Simulation summary

Q: What does rev-vdW-DF2 give for SiSTe (P21/c)?
A: The photon energy at which the absorption coefficient reaches 10 μm⁻¹ is 2.232 eV, the spectral reflectance at 589 nm is 30.42 %, the 589 nm refractive index is 3.426, the k at 589 nm is 0.325, the 193 nm refractive index is 2.021 and the k at 193 nm is 1.817.

Q: What does DFT-PBEsol give for Al4CdAs4Se (Cm)?
A: The photon energy at which the absorption coefficient reaches 10 μm⁻¹ is 2.489 eV, the spectral reflectance at 589 nm is 33.98 %, the 589 nm refractive index is 3.780, the k at 589 nm is 0.230, the 193 nm refractive index is 1.281 and the k at 193 nm is 2.452.

Q: What does DFT-PBEsol give for zinc-blende BP (F-43m)?
A: The photon energy at which the absorption coefficient reaches 10 μm⁻¹ is 3.440 eV, the spectral reflectance at 589 nm is 28.86 %, the 589 nm refractive index is 3.321, the k at 589 nm is 0.000, the 193 nm refractive index is 2.569 and the k at 193 nm is 3.889.
Experiment gives it a refractive index of 3.34 (at 458 nm, 298 K, Brewster angle).

Task: estimate the DFT-PBEsol result for BaN3Cl (P21/m).
Answer: photon energy at which the absorption coefficient reaches 10 μm⁻¹ 4.428 eV, spectral reflectance at 589 nm 12.70 %, 589 nm refractive index 2.107, k at 589 nm 0.000, 193 nm refractive index 1.673 and k at 193 nm 0.543

Task: estimate the DFT-r2SCAN result for Zn4Cd2S3Se3 (Cm).
Answer: photon energy at which the absorption coefficient reaches 10 μm⁻¹ 3.247 eV, spectral reflectance at 589 nm 21.64 %, 589 nm refractive index 2.732, k at 589 nm 0.130, 193 nm refractive index 2.421 and k at 193 nm 2.188

Q: What does DFT-r2SCAN give for a substitutional vanadium impurity at the gallium site in delafossite GaCuO2 (25% V-doped)?
A: The photon energy at which the absorption coefficient reaches 10 μm⁻¹ is 2.953 eV, the spectral reflectance at 589 nm is 19.64 %, the 589 nm refractive index is 2.585, the k at 589 nm is 0.118, the 193 nm refractive index is 1.922 and the k at 193 nm is 0.907.

Task: estimate the r2SCAN+rVV10 result for Fe2Si3Ge5As3P5 (P1).
Answer: photon energy at which the absorption coefficient reaches 10 μm⁻¹ 1.888 eV, spectral reflectance at 589 nm 46.87 %, 589 nm refractive index 5.197, k at 589 nm 0.851, 193 nm refractive index 1.495 and k at 193 nm 3.037

Q: What does LAK give for ordered PbSe0.375S0.625 (P2/m)?
A: The photon energy at which the absorption coefficient reaches 10 μm⁻¹ is 2.130 eV, the spectral reflectance at 589 nm is 39.56 %, the 589 nm refractive index is 4.343, the k at 589 nm is 0.442, the 193 nm refractive index is 0.762 and the k at 193 nm is 1.532.

Task: estimate the DFT-PBEsol result for Cd4ZnSe4S (I-4).
Answer: photon energy at which the absorption coefficient reaches 10 μm⁻¹ 2.411 eV, spectral reflectance at 589 nm 24.53 %, 589 nm refractive index 2.913, k at 589 nm 0.357, 193 nm refractive index 1.978 and k at 193 nm 1.594

Q: What does DFT-PBEsol give for rocksalt MgSe?
A: The photon energy at which the absorption coefficient reaches 10 μm⁻¹ is 3.598 eV, the spectral reflectance at 589 nm is 24.00 %, the 589 nm refractive index is 2.921, the k at 589 nm is 0.000, the 193 nm refractive index is 2.371 and the k at 193 nm is 2.092.
As measured, it has a refractive index of 2.44 (rock salt, at 589 nm).

Q: What does rSCAN give for Zr4CaSr3O12 (Pm)?
A: The photon energy at which the absorption coefficient reaches 10 μm⁻¹ is 4.804 eV, the spectral reflectance at 589 nm is 12.83 %, the 589 nm refractive index is 2.116, the k at 589 nm is 0.000, the 193 nm refractive index is 2.467 and the k at 193 nm is 1.085.

Task: estimate the DFT-r2SCAN result for Ca8BiSbTe4Br2 (C222).
Answer: photon energy at which the absorption coefficient reaches 10 μm⁻¹ 2.339 eV, spectral reflectance at 589 nm 25.50 %, 589 nm refractive index 3.020, k at 589 nm 0.234, 193 nm refractive index 1.655 and k at 193 nm 1.845

Q: What does SCAN+rVV10 give for RhPS (P213)?
A: The photon energy at which the absorption coefficient reaches 10 μm⁻¹ is 2.223 eV, the spectral reflectance at 589 nm is 45.65 %, the 589 nm refractive index is 5.163, the k at 589 nm is 0.121, the 193 nm refractive index is 2.103 and the k at 193 nm is 2.274.

Task: estimate the DFT-r2SCAN result for SrTe3 (P-421m).
Answer: photon energy at which the absorption coefficient reaches 10 μm⁻¹ 1.615 eV, spectral reflectance at 589 nm 48.29 %, 589 nm refractive index 4.585, k at 589 nm 2.068, 193 nm refractive index 1.427 and k at 193 nm 1.745

Task: estimate the evGW0@r2SCAN result for ordered MgAs0.5P3.5 (P1).
Answer: photon energy at which the absorption coefficient reaches 10 μm⁻¹ 2.804 eV, spectral reflectance at 589 nm 29.40 %, 589 nm refractive index 3.365, k at 589 nm 0.112, 193 nm refractive index 2.586 and k at 193 nm 2.536

Q: What does LAK give for the neutral He_{i} defect in RbC3O3 (C2/m) (28-atom host supercell)?
A: The photon energy at which the absorption coefficient reaches 10 μm⁻¹ is 1.274 eV, the spectral reflectance at 589 nm is 42.27 %, the 589 nm refractive index is 1.052, the k at 589 nm is 1.754, the 193 nm refractive index is 1.290 and the k at 193 nm is 0.049.